Simulation summary

With HSE06+D3(BJ), we obtain for C6H12N4O8Si (space group P-1) a computed band gap of 4.80 eV.

With HSE06 hybrid DFT, we obtain for CoGd6Te2 (space group P-62m) (uniaxial strain ε = -2% along [0001]) (remark: doubtful) a largest atomic spin magnetic moment of 7.200 μB.

With GFN1-xTB (tight binding), we obtain for r-BN (space group R3m) (+1.5% shear strain between [1-100] and [11-20]) a strain energy Es of 1.947 meV/atom and a stress in shear of 4.497 GPa.

Calculations on InAl5P2As4 (space group P3m1) (at 1.5 GPa) with r2SCAN meta-GGA yield a harmonic mean of the directional hole effective masses of 0.316 m_0.

With WC, we obtain for Ag3Rh2 (space group R-3m) (at p = 4 GPa) a computed band gap of 0.00 eV.

With r2SCAN meta-GGA, we obtain for Mn4Cu3Al (space group Immm) (at 12 GPa) a computed band gap of 0.00 eV.

With mTASK, we obtain for C6H4ClNO (space group P21) (+2% (100) biaxial strain, out-of-plane dimension fixed) a computed band gap of 1.48 eV.

With DFT-LDA, we obtain for WNbGe2Si2 (space group C2/m) (-0.8% (001) biaxial strain) a D(E) averaged from about 0.2 eV below to about 0.2 eV above EF of 0.269 states/eV per atom, a strain energy Es of 2.395 meV/atom and an average of the two in-plane principal stresses (tension taken as positive) of -3.320 GPa.

Measurements on SrCl2 (Fm-3m) find a formation enthalpy of -828.4 kJ/mol, or -2.862 eV/atom (298 K). Calculations on SrCl2 (space group P-3m1) with rev-vdW-DF2 yield an E_form of -2.62 eV per atom.

With HSE12s, we obtain for CdMgSe2 (space group P4/mmm) a computed band gap of 0.52 eV.

With DFT-LDA, we obtain for Al2AgSe4 (space group P-42m) a bulk modulus of 44 GPa.

With r2SCAN meta-GGA, we obtain for CuNiLa2 (space group Amm2) a D(E) averaged from about 0.2 eV below to about 0.2 eV above EF of 0.941 states/eV per atom, a mean Fermi velocity ⟨vF⟩ of 3.247 10⁵ m/s and a total energy with respect to the P21/m structure of 7.75 meV/atom.

With r2SCAN meta-GGA, we obtain for NiAgI4 (space group C2) ([010]–[100] shear strain: +4.5%) a largest atomic spin magnetic moment of 1.383 μB.

With N12, we obtain for Sn4AuNi2 (space group R-3m) (at p = 16 GPa) a D(E) averaged from about 0.2 eV below to about 0.2 eV above EF of 0.306 states/eV per atom.

With r2SCAN meta-GGA, we obtain for Ti5TaRu6 (space group Cmmm) (-3% biaxial strain in the (100) plane) a D(E) averaged from about 0.4 eV below to about 0.4 eV above EF of 0.420 states/eV per atom, a strain energy Es of 39.00 meV/atom and an average of the two in-plane principal stresses (tension taken as positive) of -14.60 GPa.

With rVV10, we obtain for Sn2H2Cl4 (space group P21/c) a volume of 24.5 Å³ per atom.